formula; space group; functional; elongation of the equilibrium shape; flatness of the equilibrium shape; share of the equilibrium shape on its main form of face [%]; mean surface energy of the equilibrium shape [J/m²]; formation energy of a 5 nm particle [eV per atom]; sphericity of the equilibrium shape
Cs5Y6CuSe12; P21/m, No. 11; r2SCAN+rVV10; 1.11; 1.65; 44; 0.49; -1.805; 0.85